First-principles data

With r²SCAN, we obtain for an O atom (bonded to 1 In, 1 Ga and 1 Zn; 2.88 Å from the defect) at an O vacancy holding one H (charge -1; as H on metal; the missing O was bonded to 1 In, 2 Ga and 1 Zn; nearest metals Ga at 1.6 Å, Ga at 1.8 Å, Zn at 2.5 Å, In at 2.8 Å and Ga at 3.3 Å) in amorphous In-Ga-Zn oxide (In:Ga:Zn = 2:3:1) (remark: such values missed their lab check; a learned potential made the glass; metals trap two of the electrons, and in HSE06 such forms are almost never as stable as charge +1) a C_Q(¹⁷O) of -5.22 MHz and an EFG asymmetry parameter η of 0.70.
With LAK ΔSCF on r2SCAN geometries, we obtain for an In atom (neighbours O at 2.07, 2.17, 2.27, 2.32 and 2.46 Å; H at 1.75 Å; nearest metal Ga at 2.98 Å; 1.75 Å from the defect) at interstitial H (charge -1; as H on metal; nearest metals In at 1.7 Å, Ga at 2.6 Å, In at 2.7 Å, Ga at 2.8 Å and Zn at 2.8 Å) in amorphous phase of In-Ga-Zn-O with 1:4:1 cation stoichiometry (remark: not checked against measurements; a learned potential made the glass; usually not the lowest form at this charge; without the cell's charged background, about 0.2 eV higher per unit of positive charge) a core-electron binding energy shift ΔCEBE of In 3d from the In mean in the defect-free film of -0.44 eV.
Calculations on an added O atom (bonded to 1 O at 1.47 Å, 2 Zn at 2.06 to 2.13 Å and 1 Hf at 2.17 Å; 0.4 Å into the amorphous In3GaZn2O8 from the interface) at interstitial O (charge 0; 0.4 Å into the amorphous In3GaZn2O8 from the interface) in a stack of amorphous HfO$_2$ film on amorphous In$_3$GaZn$_2$O$_8$ with HSE06 ΔSCF (remark: atoms' shifts narrowly missed their lab check; one small model of the interface) yield an O 1s XPS peak shift toward higher binding energy from the average position inside the amorphous In$_3$GaZn$_2$O$_8$ before the defect is introduced of 1.94 eV.
Calculations on Mg-doped zinc-blende BeO (41.7% of cations replaced) (unstressed, disorder represented by a single Be$_{28}$Mg$_{20}$O$_{48}$ quasirandom cell) with HSE06 on r2SCAN+rVV10 geometries (remark: this method missed its lab check) yield a computed bandgap (counting any defect levels) of 6.60 eV.
With r2SCAN+rVV10, we obtain for w-ZnO:Be with Be at 8.33% of cation sites (biaxially strained (+1%) (0001) film, single Zn$_{44}$Be$_4$O$_{48}$ SQS, coherent polarization reversal through the layered hexagonal phase) (remark: this method missed its lab check; real films switch at far lower fields) an intrinsic coercive field from the maximum slope of the switching path, forward of 26.0 MV/cm and a backward intrinsic coercive field (maximum-slope estimate from the switching path) of 25.9 MV/cm.
Calculations on the reaction Ni(CH2CHCH2)(Cp)* → Ni(CH2CHCH)(Cp)* + H* on Ni/Si-terminated NiSi(010) (axes b < a < c) with rev-vdW-DF2 (remark: this method missed its lab check) yield an activation energy (E$_a$) relative to the adsorbed reactant state of 0.91 eV and an E$_{TS}$ relative to the gas-phase reactant of -1.76 eV.
Calculations on the etch step *OH + *OH → *O + H2O(g) (H2O forming from OH and a neighbouring OH; once the site has reacted with 2 HF) on bare monoclinic HfO2(-111) (1.31 nm² cell) with rev-vdW-DF2//r2SCAN+rVV10 (remark: not checked against measurements; the initial surface may have a lower form; the reference surface relaxed to a lower form) yield a ΔE$_r$ for forming the adsorbed products, before they desorb of 1.07 eV.
Calculations on the TS of the protolysis Al(CH3)Cl2(g) + HCl(g) → AlCl3(g) + CH4(g) (S = 0 pathway) with ωB97X-D3(BJ) yield an incipient H–C bond distance of 1.63 Å and a MBO(H···C) for the bond being formed of 0.22.